DFT results

crystal & symmetry & case & functional & remark & result \\
\hline
Ge$_{3}$Sb$_{2}$Se$_{2}$STe$_{3}$ & Cm & - & SCAN & doubtful & reciprocal of the direction-averaged inverse hole effective mass 0.118 m₀ \\
InAlSe$_{3}$ & R3c & - & PW91 & doubtful: the gap is so narrow that the bands may be inverted & reciprocal of the direction-averaged inverse hole effective mass 0.524 m₀ \\
Pb6SeSTe4 & Cmmm & - & GGA-PBE & doubtful: the gap is so narrow that the bands may be inverted & reciprocal of the direction-averaged inverse hole effective mass 0.113 m₀ \\
Zn$_{4}$Te$_{3}$Se & P$\bar{4}$3m & - & GGA-PBEsol & - & reciprocal of the direction-averaged inverse hole effective mass 0.184 m₀; VRH shear modulus G 24.64 GPa; isotropic Young's modulus in the Voigt–Reuss–Hill (VRH) scheme 64.04 GPa; highest zone-center phonon frequency of the computed cell 190.2 cm^-1; alloy formation enthalpy from the F$\bar{4}$3m parent compounds ZnTe and ZnSe 16.27 meV atom⁻¹; Poisson's ratio (Voigt–Reuss–Hill average) 0.299 \\
Sc2Ge2Se3S2 & P-3m1 & - & LDA & - & reciprocal of the direction-averaged inverse hole effective mass 0.721 m₀ \\
Sc$_{3}$Ga$_{2}$N$_{5}$ & I4/mmm & - & mBJ & - & reciprocal of the direction-averaged inverse hole effective mass 0.405 m₀ \\
KY2AgO4 & C2/m & - & GGA-PBE & - & reciprocal of the direction-averaged inverse hole effective mass 1.740 m₀ \\
InGaP$_{2}$N$_{4}$O$_{2}$ & P1 & - & mBJ & - & reciprocal of the direction-averaged inverse hole effective mass 2.286 m₀ \\
CaPbZr$_{2}$O$_{6}$ & Pmm2 & - & r²SCAN & doubtful & reciprocal of the direction-averaged inverse hole effective mass 2.463 m₀ \\
K$_{3}$NaTe$_{2}$O$_{8}$ & P$\bar{3}$m1 & - & GGA-PBEsol & doubtful & reciprocal of the direction-averaged inverse hole effective mass 2.968 m₀ \\
Cd$_{4}$TeSe$_{2}$S & P$\bar{4}$2m & - & PBEsol+D3(BJ) & - & reciprocal of the direction-averaged inverse hole effective mass 0.161 m₀; VRH shear modulus G 14.45 GPa; isotropic Young's modulus in the Voigt–Reuss–Hill (VRH) scheme 39.92 GPa; highest zone-center phonon frequency of the computed cell 265.2 cm^-1; alloy formation enthalpy from the P$\bar{4}$3m parent compounds Cd$_{4}$Se$_{3}$S and Cd$_{4}$Te$_{3}$S 7.335 meV atom⁻¹; Poisson's ratio (Voigt–Reuss–Hill average) 0.382 \\
SrBiSbO$_{6}$ & P312 & - & r2SCAN+rVV10 & - & reciprocal of the direction-averaged inverse hole effective mass 3.829 m₀; VRH shear modulus G 44.39 GPa; isotropic Young's modulus in the Voigt–Reuss–Hill (VRH) scheme 115.3 GPa; highest zone-center phonon frequency of the computed cell 647.5 cm^-1; alloy formation enthalpy from the P$\bar{3}$1m parent compounds SrSb$_{2}$O$_{6}$ and SrBi$_{2}$O$_{6}$ 3.944 meV atom⁻¹; Poisson's ratio (Voigt–Reuss–Hill average) 0.298 \\
HfSiO4 & I-4m2 & - & GGA-PBEsol & doubtful & reciprocal of the direction-averaged inverse hole effective mass 5.282 m₀ \\
CaZnCd$_{2}$O$_{4}$ & P$\bar{4}$2m & - & r²SCAN & - & reciprocal of the direction-averaged inverse hole effective mass 2.308 m₀; alloy formation enthalpy from the P$\bar{4}$3m parent compounds ZnCd$_{3}$O$_{4}$ and Ca$_{3}$ZnO$_{4}$ -18.19 meV atom⁻¹ \\
Hf$_{3}$S$_{3}$TeSe$_{2}$ & P31m & - & optB88-vdW & - & reciprocal of the direction-averaged inverse hole effective mass 0.268 m₀ \\
WMoTe$_{4}$ & C2/m & - & LDA & doubtful & reciprocal of the direction-averaged inverse hole effective mass 1.520 m₀ \\
Cr$_{2}$I$_{3}$Br$_{3}$ & - & two-dimensional (2D) nanosheet & RPBE+U & - & reciprocal of the direction-averaged inverse hole effective mass 0.820 m₀; largest local spin magnetic moment μ$_{spin}$ 3.405 μB \\
Zn$_{2}$Cd$_{2}$S$_{2}$SeTe & Pm & - & r²SCAN & - & reciprocal of the direction-averaged inverse hole effective mass 0.315 m₀; alloy formation enthalpy from the Pm parent compounds Cd$_{4}$S$_{2}$SeTe and Zn$_{4}$S$_{2}$SeTe 16.16 meV atom⁻¹ \\
MoO$_{2}$Br$_{2}$ & Cc & - & vdW-DF2 & doubtful & reciprocal of the direction-averaged inverse hole effective mass 1.340 m₀ \\
1T-HfSe$_{2}$ & P$\bar{3}$m1 & two-dimensional (2D) nanosheet, 1 layer & LDA & - & reciprocal of the direction-averaged inverse hole effective mass 0.162 m₀ \\
ZrPtS4 & Imma & - & rev-vdW-DF2 & - & reciprocal of the direction-averaged inverse hole effective mass 0.669 m₀ \\
GeCrTe$_{3}$ & R$\bar{3}$ & two-dimensional (2D) nanosheet, 1 layer & PBE+D3(BJ) & doubtful: the gap is so narrow that the bands may be inverted & reciprocal of the direction-averaged inverse hole effective mass 0.176 m₀ \\
ZrTiSeS$_{5}$ & Pm & - & LDA & - & reciprocal of the direction-averaged inverse hole effective mass 0.606 m₀ \\
Tl$_{4}$Se$_{3}$S & Fmm2 & - & r²SCAN & - & reciprocal of the direction-averaged inverse hole effective mass 0.495 m₀; alloy formation enthalpy from the I4/mcm parent compounds TlSe and TlS 2.836 meV atom⁻¹ \\
CsRbO$_{2}$ & Imm2 & - & MS2 & - & reciprocal of the direction-averaged inverse hole effective mass 1.918 m₀ \\
Sr$_{2}$HfZrO$_{6}$ & I4/m & - & GGA-PBEsol & doubtful & reciprocal of the direction-averaged inverse hole effective mass 2.723 m₀ \\
Hf$_{2}$SSe$_{3}$ & Pm & two-dimensional (2D) nanosheet, 1 layer & LDA & - & reciprocal of the direction-averaged inverse hole effective mass 0.182 m₀ \\
Ti4Co4Sb3As & P-43m & - & GGA-PBE & doubtful & reciprocal of the direction-averaged inverse hole effective mass 0.749 m₀ \\
Ca$_{6}$AsNSb$_{2}$ & Fm$\bar{3}$m & - & GGA-PBEsol & - & reciprocal of the direction-averaged inverse hole effective mass 0.155 m₀; VRH shear modulus G 33.26 GPa; isotropic Young's modulus in the Voigt–Reuss–Hill (VRH) scheme 81.27 GPa; highest zone-center phonon frequency of the computed cell 391.8 cm^-1; Poisson's ratio (Voigt–Reuss–Hill average) 0.222; longitudinal wave velocity of the polycrystalline aggregate 5.091 km/s \\
Cd$_{4}$P$_{6}$ICl & C2 & - & PBEsol+D3(BJ) & - & reciprocal of the direction-averaged inverse hole effective mass 0.489 m₀ \\
SnHf$_{2}$SiO$_{8}$ & P2 & - & LDA & doubtful & reciprocal of the direction-averaged inverse hole effective mass 1.933 m₀ \\
Ca$_{3}$P$_{2}$O$_{8}$ & R$\bar{3}$m & - & GGA-PBEsol & doubtful & reciprocal of the direction-averaged inverse hole effective mass 1.971 m₀ \\